Computed values

Compound; Space group; System; Theory; Remark; Result
CoCu; P-6m2; (11-20) surface, 6.1 Å film; LDA; -; "DOS near E_F (about ±0.2 eV) 1.171 states/eV per atom; degree of spin polarisation around E_F -68.33 %; max. atomic spin moment m_s 1.735 μ_B"
WMoSi4; Cmme; (110) surface, 5.9 Å film; PBEsol; -; DOS near E_F (about ±0.2 eV) 0.445 states/eV per atom
AcH2; Fm-3m; -; LDA; -; "DOS near E_F (about ±0.2 eV) 0.311 states/eV per atom; average v_F 5.554 10⁵ m/s"
orthorhombic WVN2; Imm2; (100) slab, 8.4 Å thick; vdW-DF-C09; -; DOS near E_F (about ±0.2 eV) 0.427 states/eV per atom
monoclinic SnTiS4; C2/m; two-dimensional structure, layer count 1; LDA; -; DOS near E_F (about ±0.2 eV) 0.161 states/eV per atom
rhombohedral InAuSe2; R3m; -; PBEsol; -; "DOS near E_F (about ±0.2 eV) 0.207 states/eV per atom; average v_F 3.416 10⁵ m/s"
tetragonal TaTiC2; P4/mmm; (110) slab, 6.6 Å thick; PBEsol; -; DOS near E_F (about ±0.2 eV) 0.275 states/eV per atom
rhombohedral Fe2O3; R-3c; (0001) slab, 4.4 Å thick; PBE; doubtful; "DOS near E_F (about ±0.2 eV) 0.752 states/eV per atom; degree of spin polarisation around E_F 31.39 %; max. atomic spin moment m_s 2.524 μ_B"
tetragonal Fe2AsCl; P4mm; -; LDA; -; "DOS near E_F (about ±0.2 eV) 0.565 states/eV per atom; average v_F 2.622 10⁵ m/s; degree of spin polarisation around E_F -1.24 %; max. atomic spin moment m_s 2.192 μ_B"
trigonal NbTaCN; P3m1; (11-20) slab, 9.0 Å thick; LDA; -; DOS near E_F (about ±0.2 eV) 0.593 states/eV per atom
CuInO2; R3m; -; vdW-DF-cx; -; "DOS near E_F (about ±0.2 eV) 0.370 states/eV per atom; average v_F 1.824 10⁵ m/s"
alpha-Hf; -; (10-10) slab, 16.6 Å thick; PBEsol; -; DOS near E_F (about ±0.2 eV) 1.094 states/eV per atom